Calculated properties

[revPBE] hexagonal IrRu (P-6m2): density of states within about 0.2 eV of the Fermi energy = 0.876 states/eV per atom, ⟨vF⟩ = 5.571 10⁵ m/s
[r²SCAN] cubic indium(1 1 1) (Im-3m), 9.7 Å thin film (remark: doubtful): density of states within about 0.2 eV of the Fermi energy = 0.418 states/eV per atom
[PBE] CoRuSi2, (001)-oriented film, approximately 9 Å thick, with Ir on the outermost Ru sites: density of states within about 0.2 eV of the Fermi energy = 0.575 states/eV per atom
[LDA] Ag (Fm-3m): density of states within about 0.2 eV of the Fermi energy = 0.251 states/eV per atom, ⟨vF⟩ = 14.70 10⁵ m/s
[LDA] VPBr (P63mc): density of states within about 0.2 eV of the Fermi energy = 1.001 states/eV per atom, spin polarization near EF = -8.44 %, maximum atom-resolved spin moment = 0.142 μB
[PBE] orthorhombic ordered Hf0.5Ti0.5Si2(0 1 0) (Amm2), 3.6 Å thin film: density of states within about 0.2 eV of the Fermi energy = 0.931 states/eV per atom
[LDA] hexagonal copper(II) selenide(10-10) (P63/mmc), 10.1 Å thin film: density of states within about 0.2 eV of the Fermi energy = 0.770 states/eV per atom
[r2SCAN+rVV10] layered perovskite VSr2O4(0 0 1), 6.3 Å thin film: density of states within about 0.2 eV of the Fermi energy = 0.372 states/eV per atom, spin polarization near EF = 95.11 %, maximum atom-resolved spin moment = 0.771 μB
[LDA] 3R-niobium disulfide, two-dimensional crystal, 1-layer: density of states within about 0.2 eV of the Fermi energy = 0.827 states/eV per atom
[PW91] Au3Cu (Pm-3m), (111) surface, 4.6 Å film: density of states within about 0.2 eV of the Fermi energy = 0.314 states/eV per atom
[r²SCAN] tetragonal FeMnV2(1 1 0) (P4/mmm), 6.0 Å thin film (remark: doubtful): density of states within about 0.2 eV of the Fermi energy = 0.689 states/eV per atom, spin polarization near EF = -20.91 %, maximum atom-resolved spin moment = 3.389 μB
[PBEsol] nickel monosilicide, (001)-oriented film, around 8 Å in thickness: density of states within about 0.2 eV of the Fermi energy = 0.472 states/eV per atom
[PBEsol+D3(BJ)] AuZn (P63/mmc): density of states within about 0.2 eV of the Fermi energy = 0.257 states/eV per atom, ⟨vF⟩ = 10.75 10⁵ m/s
[LDA] VMn (Pm-3m), (110) surface, 9.9 Å film (remark: doubtful): density of states within about 0.2 eV of the Fermi energy = 0.881 states/eV per atom
[optB88-vdW] PtNiCu2 (C2/m): density of states within about 0.2 eV of the Fermi energy = 0.603 states/eV per atom
[r2SCAN+rVV10] cubic NiBe(1 1 0) (Pm-3m), 3.7 Å thin film: density of states within about 0.2 eV of the Fermi energy = 0.379 states/eV per atom